{"formula": "YFeCo2", "sg": "R-3m", "xc": "r2SCAN meta-GGA", "modulus of rigidity [GPa]": 44.1, "modulus of elasticity in tension [GPa]": 119, "Poisson's ratio": 0.34, "crystal density [g cm⁻³]": 7.31, "bulk modulus [GPa]": 127, "A^U": 0.83}
{"formula": "CuCd(SeO3)2", "sg": "P21/c", "xc": "r2SCAN meta-GGA", "modulus of rigidity [GPa]": 17.5, "modulus of elasticity in tension [GPa]": 46.0, "Poisson's ratio": 0.32, "crystal density [g cm⁻³]": 4.99, "bulk modulus [GPa]": 38.4, "A^U": 0.84}
{"formula": "Ti5BSb3", "sg": "P63/mcm", "xc": "r2SCAN meta-GGA", "modulus of rigidity [GPa]": 84.4, "modulus of elasticity in tension [GPa]": 207, "Poisson's ratio": 0.23, "crystal density [g cm⁻³]": 6.76, "bulk modulus [GPa]": 126, "A^U": 0.00}
{"formula": "Zr2Ir6B", "sg": "Fm-3m", "xc": "r2SCAN meta-GGA", "modulus of rigidity [GPa]": 154, "modulus of elasticity in tension [GPa]": 392, "Poisson's ratio": 0.28, "crystal density [g cm⁻³]": 17, "bulk modulus [GPa]": 292, "A^U": 0.02}
{"formula": "Te", "sg": "Pm-3m", "xc": "r2SCAN+rVV10", "modulus of rigidity [GPa]": 8.5, "modulus of elasticity in tension [GPa]": 24.3, "Poisson's ratio": 0.43, "crystal density [g cm⁻³]": 6.64, "bulk modulus [GPa]": 57.4, "A^U": 22, "experimental value": "Te (P3121): Young's modulus = 41 GPa, bulk modulus = 23 GPa (298 K, isothermal); Te (hcp): density = 6240 kg/m³; Te (hexagonal, P3121): Poisson's ratio = 0.33; Te (trigonal, P3121): shear modulus = 16 GPa"}
{"formula": "Sr3RhN3", "sg": "P63/m", "xc": "r2SCAN meta-GGA", "modulus of rigidity [GPa]": 38.3, "modulus of elasticity in tension [GPa]": 97.4, "Poisson's ratio": 0.27, "crystal density [g cm⁻³]": 5.01, "bulk modulus [GPa]": 70.7, "A^U": 0.09}
{"formula": "La5Si2Bi", "sg": "I4/mcm", "xc": "r2SCAN meta-GGA", "modulus of rigidity [GPa]": 23.2, "modulus of elasticity in tension [GPa]": 60.4, "Poisson's ratio": 0.30, "crystal density [g cm⁻³]": 6.44, "bulk modulus [GPa]": 48.5, "A^U": 0.38}
{"formula": "TiMnB3", "sg": "Cmcm", "xc": "r2SCAN meta-GGA", "modulus of rigidity [GPa]": 231, "modulus of elasticity in tension [GPa]": 525, "Poisson's ratio": 0.14, "crystal density [g cm⁻³]": 5.28, "bulk modulus [GPa]": 238, "A^U": 0.10}
{"formula": "PrAg2Ge2", "sg": "I4/mmm", "xc": "r2SCAN meta-GGA", "modulus of rigidity [GPa]": 48.0, "modulus of elasticity in tension [GPa]": 122, "Poisson's ratio": 0.27, "crystal density [g cm⁻³]": 8.13, "bulk modulus [GPa]": 89.9, "A^U": 0.17}
{"formula": "CuMg6ZnO8", "sg": "P4/mmm", "xc": "r2SCAN meta-GGA", "modulus of rigidity [GPa]": 116, "modulus of elasticity in tension [GPa]": 284, "Poisson's ratio": 0.23, "crystal density [g cm⁻³]": 4.47, "bulk modulus [GPa]": 175, "A^U": 0.19}
{"formula": "LaSn2Sb", "sg": "P4/mmm", "xc": "r2SCAN+rVV10", "modulus of rigidity [GPa]": 23.0, "modulus of elasticity in tension [GPa]": 61.3, "Poisson's ratio": 0.33, "crystal density [g cm⁻³]": 7.51, "bulk modulus [GPa]": 59.9, "A^U": 1.2}
{"formula": "Ba8CuAu3", "sg": "R-3m", "xc": "r2SCAN+rVV10", "modulus of rigidity [GPa]": 6.1, "modulus of elasticity in tension [GPa]": 15.8, "Poisson's ratio": 0.29, "crystal density [g cm⁻³]": 5.10, "bulk modulus [GPa]": 12.3, "A^U": 0.29}
{"formula": "MgRu4Sb12", "sg": "Im-3", "xc": "r2SCAN meta-GGA", "modulus of rigidity [GPa]": 30.2, "modulus of elasticity in tension [GPa]": 82.1, "Poisson's ratio": 0.36, "crystal density [g cm⁻³]": 7.72, "bulk modulus [GPa]": 98.2, "A^U": 0.38}
{"formula": "Y3Au4Si4", "sg": "Immm", "xc": "r2SCAN meta-GGA", "modulus of rigidity [GPa]": 60.8, "modulus of elasticity in tension [GPa]": 156, "Poisson's ratio": 0.28, "crystal density [g cm⁻³]": 8.96, "bulk modulus [GPa]": 117, "A^U": 0.17}
{"formula": "SrLa14Y", "sg": "P4/mmm", "xc": "r2SCAN meta-GGA", "modulus of rigidity [GPa]": 14.9, "modulus of elasticity in tension [GPa]": 36.5, "Poisson's ratio": 0.23, "crystal density [g cm⁻³]": 5.65, "bulk modulus [GPa]": 22.5, "A^U": 1.5}
{"formula": "Na3B20", "sg": "Cmmm", "xc": "r2SCAN meta-GGA", "modulus of rigidity [GPa]": 107, "modulus of elasticity in tension [GPa]": 259, "Poisson's ratio": 0.21, "crystal density [g cm⁻³]": 2.17, "bulk modulus [GPa]": 149, "A^U": 2.0}
{"formula": "CsCl-type YTl", "xc": "r2SCAN meta-GGA", "modulus of rigidity [GPa]": 20.8, "modulus of elasticity in tension [GPa]": 55.9, "Poisson's ratio": 0.35, "crystal density [g cm⁻³]": 9.00, "bulk modulus [GPa]": 60.7, "A^U": 2.2}
{"formula": "Ni4ZnAl", "sg": "C2/m", "xc": "r2SCAN meta-GGA", "modulus of rigidity [GPa]": 65.4, "modulus of elasticity in tension [GPa]": 176, "Poisson's ratio": 0.34, "crystal density [g cm⁻³]": 8.06, "bulk modulus [GPa]": 188, "A^U": 3.2}
{"formula": "YCr6Ge6", "sg": "Amm2", "xc": "r2SCAN meta-GGA", "modulus of rigidity [GPa]": 79.8, "modulus of elasticity in tension [GPa]": 182, "Poisson's ratio": 0.14, "crystal density [g cm⁻³]": 6.75, "bulk modulus [GPa]": 79.7, "A^U": 0.24}
{"formula": "Pd8Al2Te", "sg": "C2/m", "xc": "r2SCAN meta-GGA", "modulus of rigidity [GPa]": 33.9, "modulus of elasticity in tension [GPa]": 93.8, "Poisson's ratio": 0.38, "crystal density [g cm⁻³]": 9.93, "bulk modulus [GPa]": 123, "A^U": 1.9}
{"formula": "Gd2CCl", "sg": "R-3m", "xc": "r2SCAN meta-GGA", "modulus of rigidity [GPa]": 47.8, "modulus of elasticity in tension [GPa]": 118, "Poisson's ratio": 0.23, "crystal density [g cm⁻³]": 7.41, "bulk modulus [GPa]": 72.1, "A^U": 0.43}
{"formula": "MnHf3Se8", "sg": "R-3m", "xc": "r2SCAN+rVV10", "modulus of rigidity [GPa]": 16.8, "modulus of elasticity in tension [GPa]": 43.2, "Poisson's ratio": 0.28, "crystal density [g cm⁻³]": 6.81, "bulk modulus [GPa]": 27.1, "A^U": 6.3}
{"formula": "Y2Ge3", "sg": "Immm", "xc": "r2SCAN meta-GGA", "modulus of rigidity [GPa]": 51.4, "modulus of elasticity in tension [GPa]": 127, "Poisson's ratio": 0.24, "crystal density [g cm⁻³]": 6.03, "bulk modulus [GPa]": 78.8, "A^U": 0.25}
{"formula": "Hf4FeP", "sg": "P4/mcc", "xc": "r2SCAN meta-GGA", "modulus of rigidity [GPa]": 56.8, "modulus of elasticity in tension [GPa]": 150, "Poisson's ratio": 0.32, "crystal density [g cm⁻³]": 12.3, "bulk modulus [GPa]": 137, "A^U": 0.10}
{"formula": "Ba3SrBiO6", "sg": "R-3", "xc": "r2SCAN meta-GGA", "modulus of rigidity [GPa]": 36.6, "modulus of elasticity in tension [GPa]": 95.0, "Poisson's ratio": 0.30, "crystal density [g cm⁻³]": 6.56, "bulk modulus [GPa]": 77.4, "A^U": 0.37}
{"formula": "Heusler Co2FeGa", "xc": "r2SCAN meta-GGA", "modulus of rigidity [GPa]": 105, "modulus of elasticity in tension [GPa]": 269, "Poisson's ratio": 0.28, "crystal density [g cm⁻³]": 8.86, "bulk modulus [GPa]": 203, "A^U": 1.1}
{"formula": "In2Al4O9", "sg": "P-3c1", "xc": "r2SCAN meta-GGA", "modulus of rigidity [GPa]": 109, "modulus of elasticity in tension [GPa]": 282, "Poisson's ratio": 0.29, "crystal density [g cm⁻³]": 5.42, "bulk modulus [GPa]": 223, "A^U": 0.37}
{"formula": "Pa2C2S", "sg": "C2/c", "xc": "r2SCAN meta-GGA", "modulus of rigidity [GPa]": 70.8, "modulus of elasticity in tension [GPa]": 177, "Poisson's ratio": 0.25, "crystal density [g cm⁻³]": 10.2, "bulk modulus [GPa]": 116, "A^U": 1.0}
{"formula": "HoZn2", "sg": "Imma", "xc": "r2SCAN meta-GGA", "modulus of rigidity [GPa]": 46.9, "modulus of elasticity in tension [GPa]": 117, "Poisson's ratio": 0.24, "crystal density [g cm⁻³]": 8.49, "bulk modulus [GPa]": 75.7, "A^U": 0.21}
{"formula": "Tl4PbTe3", "sg": "I4/mcm", "xc": "r2SCAN+rVV10", "modulus of rigidity [GPa]": 17.9, "modulus of elasticity in tension [GPa]": 45.6, "Poisson's ratio": 0.27, "crystal density [g cm⁻³]": 9.05, "bulk modulus [GPa]": 33.1, "A^U": 0.05, "experimental value": "density = 9.161 g/cm³ (tetragonal, calculated from measured lattice parameters, X-ray)"}
{"formula": "C9H15N9OZn", "sg": "Cc", "xc": "r2SCAN+rVV10", "modulus of rigidity [GPa]": 6.0, "modulus of elasticity in tension [GPa]": 16.5, "Poisson's ratio": 0.37, "crystal density [g cm⁻³]": 1.69, "bulk modulus [GPa]": 20.3, "A^U": 0.90}
{"formula": "NbAl", "sg": "Cmmm", "xc": "r2SCAN meta-GGA", "modulus of rigidity [GPa]": 75.2, "modulus of elasticity in tension [GPa]": 194, "Poisson's ratio": 0.29, "crystal density [g cm⁻³]": 5.97, "bulk modulus [GPa]": 154, "A^U": 2.5}